Calculated properties

crystal, symmetry, system, method, remark, energy above its best site as an adatom on the terrace [eV]
cubic Cu (copper), "Fm-3m, cubic", "Al impurity on the (111) surface, fcc-site adsorption of Al on the 12.4 Å wide terraces of unreconstructed (557), A steps ({100} microfacets), 1 adatom per 7.6 Å of step", DFT (PBEsol), not checked against measurements; on a coarse k-mesh, 0.03